r2SCAN gives the Pt(Ir) defect (next to 1 Co and 6 La) in rhombohedral AuCoIr2La6 in R3 (sublattice concentration 1/6) a DOS within ~0.4 eV of EF of 0.820 states/eV per atom.
r2SCAN+D3(BJ) gives the monoclinic HfCu2SSe2 (001) surface in C2/m (thickness t = 19.9 Å) an E_vac − E_VBM of 4.61 eV.
PBEsol predicts that the monoclinic CuPt5 (110) surface in C2/m (thickness t = 5.3 Å) has a specific surface energy of 2.17 J m⁻².
r2SCAN predicts that the Ti(Y) defect (site 1 of 3) in triclinic NiY6I10 in P-1 (sublattice concentration 1/12) has a cell parameter a of 7.616 Å, a unit cell dimension b of 9.611 Å, a length of lattice vector c of 9.606 Å, an average distance from the dopant site to its nearest neighbor of 2.363 Å and an atomic volume change ΔΩ/Ω0 of -0.901 %.
PBEsol+DMFT gives the O(i)[0] defect in orthorhombic WMnGa2O8 in Cmmm (24-atom simulation cell) a long-time d-shell moment in the paramagnet (maximum over sites) of 2.955 μB and an instantaneous d-shell moment (maximum over sites) of 3.155 μB.
PBEsol gives orthorhombic Ni5Ti3 in Amm2 an average bond length from Ni to its 12 closest atoms of 2.580 Å.
PBEsol predicts that the orthorhombic GaPd8Ge2 (001) surface in Immm (thickness t = 11.6 Å) has a DOS within ~0.2 eV of EF of 0.449 states/eV per atom.
MS2 gives tetragonal Cd3BeTe4 in I-42m a calculated Eg of 1.55 eV.
r2SCAN+SOC predicts that hexagonal Ag3Au2La3 in P-62m (remark: doubtful: it includes the strain energy of another functional's geometry) has a formation energy of -0.56 eV atom⁻¹.
PBEsol predicts that the Sn(Al) defect in tetragonal Al4Ni2PtCo in I4/mmm (sublattice concentration 1/16) has a cell parameter a of 5.917 Å, a length of lattice vector c of 5.772 Å, an average of the 8 shortest interatomic distances from the doping site of 2.605 Å and an atomic volume change ΔΩ/Ω0 of 1.886 %.
TASK gives tetragonal AgNiTi in I4mm a calculated Eg of 0.00 eV.
MACE-MPA-0 (machine-learned potential) gives the monoclinic RbSbO2 (001) surface in C2/c (thickness t = 7.0 Å) a specific surface energy of 0.27 J m⁻².